Task: estimate the r²SCAN+rVV10 shifted to the HSE06 gap result for beryllium selenide (space group P-3m1).
Answer: refractive index at 589 nm (across c) 2.38 and refractive index at 589 nm (along c) 2.35

Q: What does r²SCAN with spin–orbit coupling give for Ba4As2O (space group P21/m)?
A: The valence spin splitting is 0.00 meV, the valence spin splitting coefficient α is 0.00 eV Å, the conduction spin splitting is 0.00 meV and the conduction spin splitting coefficient α is 0.00 eV Å.

Task: estimate the r²SCAN+rVV10 result for Fr4BiSbCl12 (space group P4/mmm).
Answer: electrons per atom (filled shells, Bi 6s) 2.0, band centre from the valence band top (filled shells, Bi 6s) -8.91 eV, electrons per atom (filled shells, Bi 6p) 1.9, electrons per atom (filled shells, Sb 5s) 0.9, band centre from the valence band top (filled shells, Sb 5s) -9.73 eV and electrons per atom (filled shells, Sb 5p) 2.2

Q: What does r2SCAN give for Ba2TcO4 (space group I4/mmm)?
A: The Neel temperature is 393 K, the mean field temperature is 900 K, the Curie Weiss temperature is -834 K, the magnon bandwidth is 177 meV and the fastest magnon speed is 78 km/s.